Computed values

trigonal Co3MoRu6 in P3m1 / DFT-LDA / average DOS within approximately ±0.4 eV of the Fermi level: 1.084 states/eV per atom / spin polarization P close to the Fermi level: -5.89 % / largest on-site spin moment: 1.254 μ_B